Calculated properties

Within DD-r²SCAN, Be at the Si position (Be_Si) in 4H-silicon carbide (Si(h) site, total magnetization 2 μ_B (q = 0) and 1 μ_B (q = -1)) (remark: the spin is unsure) is found to have a transition level above valence band (0/-1) of 0.49 eV and a transition level below conduction band (0/-1) of 3.01 eV. Experimentally, SiC (6H, P63mc) has a defect level above the valence band of 0.42 eV (for Be, acceptor, shallow Be centres at Si site). Experimentally, SiC (phase not stated) has a defect level above the valence band of 0.6 eV (for Be, acceptor, simplified-model analysis, Hall measurements).
Within r²SCAN+rVV10//rev-vdW-DF2, the reaction CCHCH₂CHCCH₂CH₂CHO* + O* → CCHCH₂CCCH₂CH₂CHO* + OH* on the Ru(0001) surface (remark: the same calculation in rev-vdW-DF2 missed its lab check) is found to have an activation barrier from the separately adsorbed reactants of 1.42 eV.
the reaction CHCO* → CHC* + O* on Rh(211) was studied in harmonic transition-state theory on optB88-vdW//rev-vdW-DF2 (remark: the same calculation in rev-vdW-DF2 missed its lab check on barriers), where its log10 of the forward rate constant in s⁻¹ (200 °C) equals -2.0, its log10 of the forward rate constant in s⁻¹ (300 °C) equals 0.7, its log10 of the forward rate constant in s⁻¹ (400 °C) equals 2.5 and its log10 of the backward rate constant in s⁻¹ (300 °C, per site at unit coverages) equals -2.5.
Within scalar-relativistic r²SCAN, an isolated pair of neutral K and Zr atoms (lowest electronic state found, head-on collision, by centre-of-mass energy) (remark: not checked against measurements) is found to have a distance of closest approach (at 300 eV) of 0.813 Å, a distance of closest approach (at 1000 eV) of 0.557 Å and a distance of closest approach (at 3000 eV) of 0.3817 Å.
Within r²SCAN + one-dimensional multiphonon theory with HSE06 coupling, interstitial Mo (Moᵢ) in wurtzite gallium nitride in P6₃mc, #186 (overall spin moment 2 μB when the defect charge is +2, 1 μB when it is +1) (remark: the carrier changes its orbital on the way; near or past the s-wave limit, so it only shows fast capture; such values missed their lab check badly, and real capture can be far faster) is found to have a direct multiphonon capture cross-section at 300 K (electron capture at charge +2) of 3.1e-13 cm².
Interstitial Rh (Rhᵢ) in diamond cubic silicon in Fd-3m, #227 (ground-state structure at each charge state q) was studied in HSE06, where its lowest principal value of the elastic dipole (positive if it expands the crystal) (charge 0) equals 0.5 eV, its middle principal value of the elastic dipole (positive if it expands the crystal) (charge 0) equals 2.3 eV and its highest principal value of the elastic dipole (positive if it expands the crystal) (charge 0) equals 4.7 eV.
Within r²SCAN-D4//ωB97X-D3(BJ), the gas-phase electron-impact dissociative ionization Co(C₂H₄) + e⁻ → C₂H₄⁺ + Co + 2e⁻ (remark: not checked against measurements; a ground state's spin is unsure) is found to have a thermochemical threshold energy at 0 K of 11.27 eV.
An O vacancy (charge +1; the missing O was bonded to 1 In and 3 Zn; nearest metals Zn at 1.5 Å, Zn at 2.1 Å, In at 2.5 Å, Zn at 3.5 Å and Ga at 3.6 Å) in amorphous mixed oxide of indium, gallium and zinc in the atomic proportions 2:1:2 was studied in HSE06 on r²SCAN geometries (remark: not checked against measurements; a learned potential made the glass; it may ionize in a larger cell; this form is never the stable one in HSE06), where its standard deviation of the whole ESR pattern from In, Ga and H hyperfine splittings equals 41.6 mT, its standard deviation of the whole ESR pattern from In, Ga and H hyperfine splittings (without the nucleus that adds most) equals 16.5 mT and its participation ratio of the spin (as a share of a cell of about 160 atoms) equals 0.054.
Within r²SCAN+rVV10, wurtzite AlN containing 50 at.% scandium relative to total cations (zero stress, single Al₂₄Sc₂₄N₄₈ SQS, lowest-energy unconstrained switching path found, 48 f.u. reversed) (remark: the saddle is unconfirmed) is found to have a volume per cation site (at the transition state) of 23.13 Å³, a c/a ratio (at the transition state) of 1.267 and a theoretical band gap (at the transition state) of 1.49 eV.
(Mg, Ti)-codoped w-Al₀.₆₇Sc₀.₃₃N with Mg on 2.08% and Ti on 2.08% of cation sites (zero stress, one Al₃₀Sc₁₆TiMgN₄₈ special quasirandom structure (SQS), single-domain) was studied in HSE06 (remark: not checked against measurements), where its elastic constant C11 equals 310 GPa, its elastic constant C12 equals 149 GPa, its elastic constant C13 equals 133 GPa, its elastic constant C33 equals 196 GPa and its elastic constant C44 equals 104 GPa.
Os on Mo's site in free-standing monolayer 2H-MoTe2 was studied in HSE06 (remark: may be a broken-symmetry spin state; such sites, shapes and spins missed their lab check), where its net spin moment (charge 0) equals 0.0 μB and its net spin moment (charge -1) equals 1 μB.
the isolated neutral Mn–Ge diatomic system (lowest electronic state obtained, classical binary collision, repulsive part of the potential only, energy in the centre-of-mass frame) was studied in scalar-relativistic r²SCAN (remark: not checked against measurements), where its momentum-transfer cross section (at 100 eV) equals 3.65 Å², its momentum-transfer cross section (at 300 eV) equals 2.24 Å², its momentum-transfer cross section (at 1000 eV) equals 1.15 Å² and its momentum-transfer cross section (at 3000 eV) equals 0.587 Å².
A Zn atom (with a share of the trapped electrons; neighbours O at 1.91, 2.00 and 2.04 Å; nearest metal In at 2.65 Å; 2.9 Å from the defect) at interstitial H (charge -1; as a hydroxyl; nearest metals Zn at 2.5 Å, In at 2.6 Å, In at 2.6 Å, Ga at 2.7 Å and Zn at 2.9 Å) in amorphous mixed oxide of indium, gallium and zinc in the atomic proportions 5:1:6 was studied in LAK ΔSCF on r²SCAN geometries (remark: not checked against measurements; a learned potential made the glass; it may ionize in a larger cell; metals trap two of the electrons, and in HSE06 such forms are almost never as stable as charge +1; without the cell's charged background, about 0.2 eV higher per unit of positive charge), where its core-level Zn 2p binding-energy shift (relative to its element's mean in the defect-free film) equals -0.64 eV.
Within ωB97M(2)//PBE0-D3(BJ), the gas-phase reaction [In(tBu)3]2 → 2 In(tBu)3 (remark: the dimer is a loose pair) is found to have a dissociation enthalpy at 298 K of 39.6 kJ/mol.
Within r²SCAN-D4//ωB97X-D3(BJ), the electron-induced cleavage of a free WO₂(OH)₂ molecule into neutral WO₂(OH), the OH⁺ fragment ion and 2 outgoing electrons (remark: not checked against measurements) is found to have a thermochemical threshold energy at 0 K of 18.14 eV.
Within r²SCAN ΔSCF on r²SCAN+rVV10 geometries, a surface Hf atom (bonded to 6 O, and to O of the adsorbate; 2.3 Å below the adsorbate-free surface's top heavy atom; one of 2 alike) beside intact adsorbed acetone on OH-terminated amorphous HfO₂ (6.7 OH nm⁻²) (surface coverage 0.84 nm⁻²) (remark: its lab check passed, but had no case like this; one small patch, and a learned potential made the glass; its calibration, in a metal, may not carry over; a bond of the surface opens; less sure for a transition metal in a compound) is found to have a core-level Hf 4f7/2 binding energy (from the vacuum level of the adsorbate-free surface, calibrated to one measured line) of 20.92 eV.
Within transition-state theory on rev-vdW-DF2//r²SCAN+rVV10, the reaction [C4H9O3P]H* + RuO4 → [C4H9O3P]ORuO2(OH)* at a full inhibitor layer of butylphosphonic acid (bound by BuPO3H2 → PC4H10O3* + ½ H2; 5.4 per nm²) on Cu(111) (clean surface) (1.48 nm² periodic slab, gas held at 10 Pa) (remark: not checked against measurements; the adsorbed precursor is ionized, so this holds only at about one per cell; with estimated vibrations) is found to have a log10 of the net rate per site in s⁻¹, ignoring competing reactions (150 °C) of -7.4, a log10 of the net rate per site in s⁻¹, ignoring competing reactions (250 °C) of -6.0 and a log10 of the net rate per site in s⁻¹, ignoring competing reactions (350 °C) of -5.0.
Within ωB97X-D3(BJ), gaseous GaH(NH2) (name: amidohydridogallium) is found to have a Ga-H distance (center to ligand) of 1.590 Å, a Ga-N distance of 1.826 Å and a H-Ga-N angle of 117 degrees.
Hf on In's site in bixbyite In2O3 in Ia-3 (C2-symmetric In site, charge +1) was studied in PBEsol, where its on-site force constant of Hf (softest direction) equals 21.6 eV/Å², its on-site force constant of Hf (intermediate direction) equals 22.3 eV/Å² and its on-site force constant of Hf (stiffest direction) equals 22.9 eV/Å².
Within PBE0-D3(BJ)//ωB97X-D3(BJ), the ZnCl + SiCl₄ abstraction channel of the gas-phase ZnCl₂ + SiCl₃ reaction is found to have a reaction enthalpy at 298 K of -27.7 kJ/mol.
Within ωB97M-V/SMD//B3LYP-D4 with 12 explicit outer waters and a learned potential's vibrations, the aqueous conversion of [In(NH2OH)(OH)(H2O)4]²⁺ (octahedral, singlet, ligand bound by 1 O on N, protonated at amine N) to [In(NH2OH)(OH)(H2O)4]²⁺ (octahedral, singlet, ligand bound by 1 amine N, protonated at O on N) (ligand, in any protonation state: hydroxylamine) (remark: not checked against measurements; unsure by about 10 kJ/mol) is found to have a standard Gibbs energy change at 25 °C of 4.0 kJ/mol.
An O atom (neighbours Ga at 1.81 Å (which has 4 O), Ga at 1.87 Å (4 O), Zn at 1.99 Å (4 O); 3.89 Å from the defect) at interstitial H (charge -1; as H on metal; nearest metals Zn at 1.6 Å, Zn at 1.7 Å, Zn at 2.9 Å, Ga at 3.2 Å and In at 3.5 Å) in amorphous mixed oxide of indium, gallium and zinc in the atomic proportions 1:1:4 was studied in r²SCAN (remark: such values missed their lab check; a learned potential made the glass; usually not the lowest form at this charge; includes a lasting rearrangement of the glass; the sign means little, as η is near 1), where its quadrupole coupling C_Q of ¹⁷O equals -4.68 MHz and its field-gradient asymmetry η equals 0.94.
Within r²SCAN, an O atom (bonded to 1 In, 1 Ga and 2 Zn; 3.32 Å from the defect) at an O vacancy holding one H (charge +1; as H on metal; the missing O was bonded to 1 In and 2 Ga; nearest metals Ga at 1.5 Å, Ga at 2.0 Å, In at 2.5 Å, In at 3.2 Å and Ga at 3.6 Å) in non-crystalline InGaZnO₄ formed by cooling at 3 kelvin per picosecond (remark: such values missed their lab check; a learned potential made the glass; includes a lasting rearrangement of the glass) is found to have a quadrupole coupling C_Q of ¹⁷O of -3.41 MHz and a field-gradient asymmetry η of 0.52.
Ge at the N position (Ge_N) in wurtzite aluminum nitride in P6₃mc, #186 (charge +1, spin 1, about Cs symmetry, nucleus: Al with 4 N at 1.86 to 1.93 Å, 4.71 Å from the atom with the most spin, mean of 2 alike) was studied in PBEsol on HSE06 geometries (remark: the sign means little, as η is near 1), where its quadrupole coupling eQVzz/h of ²⁷Al equals -5.61 MHz.
Within ωB97X-D3(BJ), gaseous OsI3⁻ (quintet, anion of: osmium triiodide) is found to have a zero-point energy of 0.041 eV.
Within ωB97M-V//ωB97X-D3(BJ), the gas-phase dissociation CMe2⁻ → CMe⁻ + CH3 (remark: not checked against measurements) is found to have a dissociation energy at 0 K of 3.31 eV.
A Ga atom (bonded to 4 O; 2.90 Å from the defect) at an O vacancy (charge +2; the missing O was bonded to 1 In and 2 Ga; nearest metals Ga at 2.4 Å, In at 2.5 Å, Ga at 2.9 Å, Ga at 2.9 Å and Ga at 3.3 Å) in amorphous mixed oxide of indium, gallium and zinc in the atomic proportions 1:4:1 was studied in HSE06 on r²SCAN geometries (remark: such values missed their lab check; a learned potential made the glass), where its quadrupole coupling C_Q of ⁷¹Ga equals -11.4 MHz.
an O vacancy near the interface of SiO2 on Si(001) (model 2) (0.2 Å into the amorphous SiO2 from interface 1, at a site bonded to 2 Si) was studied in HISS (remark: one site in one model; not converged with the cell's size; the same calculation in HSE06 missed its lab check), where its effective correlation energy U (charge +1) equals -1.71 eV.
Within RPBE//rev-vdW-DF2, CH₂CHC(a) → CHCHC(a) + H(a) on CoSi(100)-Co/Si (remark: the saddle is mainly another motion than the bond's breaking) is found to have an activation barrier from the adsorbed reactant of 0.95 eV.
Within PBE0-D3(BJ)/SMD//B3LYP-D4, the cleavage of the Ge–Si bond by aqueous F⁻ in the Ge(SiH₃)(OH)₂-SiH₃ cluster model of SiGe (6 additional explicit water molecules, 1 M etchant, direct pathway without adduct formation) (remark: this method missed its lab check) is found to have a Gibbs energy of the reactant complex relative to the separated reactants (25 °C) of -0.5 kJ/mol, a Gibbs energy of the first transition state relative to the separated reactants (Ge-F forms and Ge-Si breaks, 25 °C) of 121.8 kJ/mol, a Gibbs energy of the intermediate relative to the separated reactants (with the bond broken and a new group on the center, 25 °C) of 108.6 kJ/mol, a Gibbs energy of the second transition state relative to the separated reactants (H transfer, 25 °C) of 106.5 kJ/mol and a Gibbs energy of the product complex relative to the separated reactants (25 °C) of 24.3 kJ/mol.
Within HISS, hafnium on the gallium site near the interface of a-Al₂O₃ on a-InGaZnO₄ (distance from interface 1 into the amorphous InGaZnO₄: 3.8 Å) (remark: one site in one model; shallow levels aren't counted; includes a wider rearrangement of the stack) is found to have a stable charge across the gap of amorphous InGaZnO4 of 1 e.
The reaction Si2Cl6(g) + H* → SiCl3* + SiHCl3(g) (exchange with a surface group; the two bonds swap partners) at a surface Ge atom next to Si on H-covered Si(001)-2×1 (2.36 nm² cell) was studied in transition-state theory on rev-vdW-DF2//r²SCAN+rVV10 (remark: not checked against measurements; a lower path may exist), where its log10 of the rate constant of crossing the barrier in s⁻¹ (from the adsorbed state, 800 °C) equals 3.5 and its log10 of the rate constant of crossing the barrier in s⁻¹ (from the adsorbed state, 1000 °C) equals 5.0.